Simulation summary

When Mg3Y2LuN3O3 in C2/m, monoclinic is calculated with r2SCAN, the θD from the mean sound velocity is 651.6 K.
We ran PBEsol on CaSn2S3 in P-3m1 and found that its θD from the mean sound velocity is 320.2 K.
When BaAu in Pm-3m, cubic is calculated with PET-MAD-S 1.6 (machine-learned potential), the θD from the mean sound velocity is 157.3 K.
When MgCoIrSn in F-43m is calculated with PBEsol, the θD from the mean sound velocity is 285.5 K.
When orthorhombic CaTiO3 in Pnma, orthorhombic is calculated with HSE06, the θD from the mean sound velocity is 791.6 K. When it is measured, the Debye temperature is 750 K.
We ran vdW-DF-C09 on MgHg2ZnTe4 in I-4, tetragonal and found that its θD from the mean sound velocity is 152.0 K.
We ran WC on Li3CuCl4 in R3m and found that its θD from the mean sound velocity is 212.4 K.
We ran PBEsol on Li3SbO4 in I4/mmm and found that its θD from the mean sound velocity is 663.1 K.
We ran PBEsol on ScHfAu4Si2 in Amm2, orthorhombic and found that its θD from the mean sound velocity is 247.5 K.
We ran PBEsol on CdZnSnO4 in Pmma, orthorhombic and found that its θD from the mean sound velocity is 392.3 K.
We ran r2SCAN on Cs2MnF4 in I4/mmm, tetragonal (remark: not the ground state) and found that its θD from the mean sound velocity is 222.8 K.
When Cu3Ni3Cd2 in Pmmm, orthorhombic is calculated with PBEsol, the θD from the mean sound velocity is 355.2 K.
We ran PBEsol on Mg2PbH6 in P-31m, trigonal and found that its θD from the mean sound velocity is 324.2 K.
When Cs2PtIClBr2 in Pm, monoclinic is calculated with r2SCAN, the θD from the mean sound velocity is 108.3 K.
When HfZr2Ru4Ge4 in Immm, orthorhombic is calculated with r2SCAN, the θD from the mean sound velocity is 366.4 K.
When MgMnIrPt in F-43m, cubic is calculated with r2SCAN (remark: not the ground state), the θD from the mean sound velocity is 320.2 K.